First-principles data

We ran HSE06 ΔSCF on r²SCAN geometries on a complex of a La dopant on a Hf site and a Ti dopant on a Hf site in tetragonal hafnium silicate [I4_1/amd] (charge -1, atom: O with 1 Si at 1.58 Å, 1 Hf at 1.98 Å and 1 Ti at 2.69 Å, 2.7 Å from the defect) (remark: such values missed their lab check) and found that its O 1s binding energy shift with respect to the pristine bulk is -0.94 eV.

When a complex of a Zn dopant on an Al site and a vacant N site in w-aluminum nitride (charge -1, spin 1/2, about Cs symmetry, nucleus: Al with 3 N at 1.88 to 1.91 Å, with the most spin) is calculated with DD-PBE0 on HSE06 geometries (remark: the isotropic part lacks core polarization), the ²⁷Al isotropic hyperfine coupling constant is 296 MHz and the b(²⁷Al) = (A∥ − A_iso)/2 is 18.9 MHz.

When the etch step (*NH)(*O)2SiF + HF(g) + NH3(g) → (*O)2SiF2···*NH2 + NH3(g) (HF adding across the Si-N back bond, with NH3 as the proton's relay; NH in place of one of the site's O neighbours) on hydroxylated α-cristobalite SiO2(101) surface with a single-silanol density of 4.9 OH/nm² (surface area of 1.63 nm² per cell) is calculated with r²SCAN+rVV10 (remark: not checked against measurements), the ΔE_rxn (separated reactants → separated products) is -0.62 eV, the reaction energy with products still adsorbed, relative to the separated reactants is -1.26 eV and the desorption energy (E_des) of the gas-phase product is 0.64 eV.

When a Ga atom (bonded to 4 O; 3.30 Å from the defect) at interstitial H (charge +1; as a hydroxyl; nearest metals Zn at 2.3 Å, Ga at 2.4 Å, Zn at 2.8 Å, Ga at 3.0 Å and Ga at 3.1 Å) in a-GaZnO (Ga:Zn = 2:1) is calculated with LAK on r²SCAN geometries (remark: such values missed their lab check; a learned potential made the glass; the sign means little, as η is near 1), the ⁷¹Ga C_Q is 9.7 MHz.

We ran r2SCAN meta-GGA on Co diffusion along the coincidence interface of Cu(111) with N-terminated wurtzite AlN(000-1) (13:9 coincidence cell, rotation angle 13.9°, AlN strained by -2.2% and -2.2%) (remark: this method missed its lab check; an idealized interface; may depend on the cell's width; the cell's two interfaces act on each other across the thin layer) and found that its diffusion barrier of the Co interstitial or interstitialcy along [-101] is 0.81 eV and its diffusion barrier of the Co interstitial or interstitialcy along [1-21] is 0.81 eV.

We ran r²SCAN with half a core hole on an O atom (neighbours Ga at 1.81 Å (which has 4 O), Ga at 2.03 Å (6 O), In at 2.20 Å (5 O)) in a-InGaO (In:Ga = 1:5) (no defects, quench #1, broadening = 1 eV, energy calibrated to expt. ZnO peak) (remark: such values missed their lab check; a learned potential made the glass) and found that its photon energy at which the O K-edge absorption cross section first reaches 0.25 Mb is 532.13 eV, its centroid energy of the O K-edge absorption spectrum between 528 and 548 eV is 539.04 eV, its oxygen K-edge absorption peak energy (1st of 3 peaks) is 535.2 eV, its photon energy of O K-edge absorption peak 2 of 3 is 539.2 eV and its O K-edge absorption peak energy (3rd of 3 peaks) is 543.2 eV.

When an In atom (with a share of the trapped electrons; neighbours O at 2.12, 2.15, 2.23 and 2.42 Å; nearest metal In at 2.95 Å; 1.82 Å from the defect) at an O vacancy with one H 3.4 Å away (charge -1; as H on metal; the missing O was bonded to 2 In, 1 Ga and 1 Zn; the metals nearest to the vacant site are In at 1.5 Å, In at 1.8 Å, In at 2.6 Å, In at 2.8 Å and Ga at 3.4 Å) in amorphous In-Ga-Zn-O (In:Ga:Zn = 2:3:1) is calculated with r2SCAN meta-GGA (remark: a learned potential made the glass; metals trap two of the electrons, and in HSE06 such forms are almost never as stable as charge +1), the sphere-projected s population difference for the same atom (defective minus defect-free) is 0.12.

We ran r²SCAN ΔSCF on r²SCAN+rVV10 geometries on a surface Hf atom (bonded to 6 O, and to O of the adsorbate; 1.1 Å below the adsorbate-free surface's top heavy atom) beside intact adsorbed iPrOH on hydroxylated monoclinic HfO2 (001) facet with 7.6 μ-OH groups per nm² (0.95 nm⁻² coverage) (remark: its lab check passed, but had no case like this; less sure for a transition metal in a compound) and found that its Hf 4f7/2 core-level shift with respect to the substrate line is 0.04 eV, its initial-state part of BE(Hf 4f7/2) − BE(substrate Hf 4f7/2) is -0.16 eV and its final-state relaxation term in BE(Hf 4f7/2) − BE(substrate Hf 4f7/2) is 0.20 eV.

We ran DD-PBE0 on HSE06 geometries on a complex of a Ta dopant on a Zr site and an Y dopant on a Zr site in monoclinic zirconia [P2_1/c] (charge -1, spin 1/2, about C1 symmetry, nucleus: Y with 7 O at 2.18 to 2.37 Å, part of the defect, 3.34 Å from the atom with the most spin) and found that its atomic spin population (Voronoi partitioning) is 0.000 electrons.

We ran RPBE//rev-vdW-DF2 on the Al(CH3)ClF* → Al(CH3)F* + Cl* step on Al-terminated D0₂₃-ZrAl3(110) and found that its activation energy from the adsorbed reactant is 0.13 eV and its transition-state energy referenced to the vapor-phase reactant is -1.14 eV.

When an anatase-based superlattice with TiO2 and HfO2 layers parallel to the (001) plane (5/1 stacking of cation planes, stress-free, space group C2, ideal anatase axes with a ≤ b) is calculated with r²SCAN+rVV10 (remark: not checked against measurements), the a is 3.811 angstrom, the lattice constant b is 3.811 angstrom, the c-axis lattice constant is 9.697 angstrom and the unit-cell volume per formula unit (V/Z) is 35.20 Å3.

When a complex of a Fe dopant on a Ga site and a Ge dopant on a Ga site in monoclinic gallium oxide (charge +1, spin 5/2, on the Ga site with 4 O at a mean 1.84 Å and the Ga site with 6 O at a mean 2.00 Å, about C1 symmetry, nucleus: Fe with 6 O at 1.93 to 2.22 Å, part of the defect and with the most spin) is calculated with HSE06 hybrid DFT (remark: transition-metal guests' couplings missed their lab check; the orbital term is left out, and may be large), the isotropic hyperfine constant a of iron-57 is -20.7 MHz and the anisotropic ⁵⁷Fe hyperfine coupling constant b (A∥ = a + 2b) is 0.11 MHz.